formula  symmetry  system  functional  remark  surface energy σ [J m-2]
SiTi2Zn5  #55  (100) face, 10.9 Å thick layer  hybrid DFT (HSE06)  doubtful: it includes the strain energy of another functional's geometry  1.93
LaScC  Pmmn  (010) surface, 13.7 Å film  vdW-DF3-opt1  doubtful: it includes the strain energy of another functional's geometry  1.02
Ni2AuGa  Pmma  (100) surface, 8.9 Å film  DFT-PBEsol  -  1.80
Ga2Os  #70  (001) face, 8.7 Å thick layer  BLYP  doubtful: it includes the strain energy of another functional's geometry  1.05
Cu5GePd6  #65  (010) face, 18.9 Å thick layer  DFT-PBEsol  -  1.73
Mo5Nb4Ti  #123  (101) face, 12.5 Å thick layer  PET-MAD-S 1.6 (machine-learned potential)  -  2.89
NbAu2  Cmcm  (001) surface, 7.2 Å film  PET-MAD-S 1.6 (machine-learned potential)  -  1.34
Ag4Ti  #87  (100) face, 12.8 Å thick layer  EAM (force field)  -  1.23